DFT-r2SCAN run on tetragonal zirconium titanium gallium carbide (ZrTi2GaC) in P4/mmm, tetragonal finished: average Bader volume per Zr atom = 14.8 Å3, average Bader volume per Ti atom = 11.7 Å3, average Bader volume per Ga atom = 26.0 Å3, average Bader volume per C atom = 14.1 Å3
DFT-r2SCAN run on monoclinic Na2HAsO4 in P21, monoclinic finished: average Bader volume per Na atom = 8.7 Å3, average Bader volume per H atom = 1.3 Å3, average Bader volume per As atom = 8.2 Å3, average Bader volume per O atom = 18.0 Å3
DFT-r2SCAN run on tetragonal rubidium americium tantalum oxide (Rb2AmTa2O7) in I4/mmm, tetragonal finished: average Bader volume per Rb atom = 24.3 Å3, average Bader volume per Am atom = 18.7 Å3, average Bader volume per Ta atom = 9.1 Å3, average Bader volume per O atom = 13.6 Å3
DFT-r2SCAN run on tetragonal La2RuPN in P4/nmm, tetragonal finished: average Bader volume per La atom = 23.5 Å3, average Bader volume per Ru atom = 15.3 Å3, average Bader volume per P atom = 19.1 Å3, average Bader volume per N atom = 18.2 Å3